First-principles data

| compound | symmetry | method | atomic volume [Å^3/atom] |
|---|---|---|---|
| Al4N3P | Pm | DFT (PBEsol) | 12 |
| Pd3Ir3GeSi2 | P-6 | LAK | 15 |